Computed values

GaTi2C [R-3m] was studied in PET-MAD-S 1.6 (machine-learned potential), where its Hill-averaged shear modulus G_H equals 99.01 GPa, its modulus of elasticity (Hill average) equals 240.0 GPa, its elastic stiffness c11 equals 279.4 GPa, its elastic stiffness c12 equals 69.24 GPa, its elastic stiffness c13 equals 62.80 GPa and its elastic stiffness c33 equals 303.1 GPa. Al2GaAs3 [Pm] was studied in GFN1-xTB (tight binding), where its Hill-averaged shear modulus G_H equals 28.45 GPa, its modulus of elasticity (Hill average) equals 74.23 GPa, its Poisson's ratio from the Hill-averaged bulk and shear moduli equals 0.305 and its H_V (empirical estimate) equals 4.296 GPa. Within HSE06, Sc2InN3 [I4/mmm] is found to have a Hill-averaged shear modulus G_H of 140.7 GPa, a modulus of elasticity (Hill average) of 344.2 GPa, an elastic stiffness c11 of 419.9 GPa, an elastic stiffness c12 of 75.12 GPa, an elastic stiffness c13 of 132.4 GPa and an elastic stiffness c33 of 346.2 GPa. AlGa3Sb3As [Amm2] was studied in MACE-MPA-0 (machine-learned potential), where its Hill-averaged shear modulus G_H equals 26.02 GPa, its modulus of elasticity (Hill average) equals 66.68 GPa, its maximum zone-centre vibrational frequency of the computational cell equals 303.5 1/cm, its excess enthalpy over a mechanical mixture of Amm2 Ga3AlSb4 and Amm2 Ga3AlAs4 equals 31.28 meV atom⁻¹, its Poisson's ratio from the Hill-averaged bulk and shear moduli equals 0.282 and its H_V (empirical estimate) equals 3.928 GPa. NbSe2H [R3m] was studied in HSE06+D3, where its Hill-averaged shear modulus G_H equals 32.40 GPa, its modulus of elasticity (Hill average) equals 79.27 GPa and its Poisson's ratio from the Hill-averaged bulk and shear moduli equals 0.223. Zn5Te3Se2 [C2] was studied in Stillinger-Weber (force field), where its Hill-averaged shear modulus G_H equals 29.77 GPa, its modulus of elasticity (Hill average) equals 78.42 GPa, its maximum zone-centre vibrational frequency of the computational cell equals 314.8 1/cm, its Poisson's ratio from the Hill-averaged bulk and shear moduli equals 0.317, its polycrystalline longitudinal sound velocity equals 4.487 km/s and its speed of sound (shear waves, polycrystal) equals 2.322 km/s. Ba3SrPBr5 [Imm2] was studied in MACE-MPA-0+D3(BJ) (machine-learned potential), where its Hill-averaged shear modulus G_H equals 12.40 GPa, its modulus of elasticity (Hill average) equals 31.99 GPa, its maximum zone-centre vibrational frequency of the computational cell equals 208.4 1/cm, its Poisson's ratio from the Hill-averaged bulk and shear moduli equals 0.290, its polycrystalline longitudinal sound velocity equals 3.156 km/s and its speed of sound (shear waves, polycrystal) equals 1.717 km/s. CdZn2Li3Rb3S6 [F222] was studied in PET-MAD-S 1.6 (machine-learned potential), where its Hill-averaged shear modulus G_H equals 17.78 GPa, its modulus of elasticity (Hill average) equals 44.45 GPa, its maximum zone-centre vibrational frequency of the computational cell equals 423.7 1/cm, its excess enthalpy over a mechanical mixture of I-4m2 RbLiCdS2 and I-4m2 RbLiZnS2 equals -2.532 meV atom⁻¹, its Poisson's ratio from the Hill-averaged bulk and shear moduli equals 0.250 and its polycrystalline longitudinal sound velocity equals 3.910 km/s. Mo3TaC2N2 [P-6m2] was studied in PET-OMAD-S (machine-learned potential), where its Hill-averaged shear modulus G_H equals 212.8 GPa, its modulus of elasticity (Hill average) equals 525.6 GPa, its elastic stiffness c11 equals 563.5 GPa, its elastic stiffness c12 equals 187.6 GPa, its elastic stiffness c13 equals 186.6 GPa and its elastic stiffness c33 equals 751.9 GPa. Within MACE-MPA-0 (machine-learned potential), Cu2V [P6/mmm] is found to have a Hill-averaged shear modulus G_H of 71.88 GPa, a modulus of elasticity (Hill average) of 185.6 GPa, an elastic stiffness c11 of 294.8 GPa, an elastic stiffness c12 of 102.8 GPa, an elastic stiffness c13 of 76.70 GPa and an elastic stiffness c33 of 242.4 GPa. Within PET-OMat-S (machine-learned potential), Bi2La4AsN2 [C2/m] is found to have a Hill-averaged shear modulus G_H of 16.64 GPa, a modulus of elasticity (Hill average) of 42.96 GPa, a Poisson's ratio from the Hill-averaged bulk and shear moduli of 0.291, a polycrystalline longitudinal sound velocity of 2.998 km/s, a speed of sound (shear waves, polycrystal) of 1.628 km/s and a θ_D from elastic constants of 171.0 K. Within MACE-MPA-0 (machine-learned potential), PtPd5ScMg [I212121] is found to have a Hill-averaged shear modulus G_H of 49.01 GPa, a modulus of elasticity (Hill average) of 130.3 GPa, a maximum zone-centre vibrational frequency of the computational cell of 240.5 1/cm, an excess enthalpy over a mechanical mixture of P4/mmm MgScPd6 and P4/mmm MgScPt6 of -7.199 meV atom⁻¹, a Poisson's ratio from the Hill-averaged bulk and shear moduli of 0.330 and a polycrystalline longitudinal sound velocity of 4.337 km/s.